Simulation summary

La4Zn2TaVO12 [P-1, no. 2] by r2SCAN+U -> enthalpy of formation -3.19 eV per atom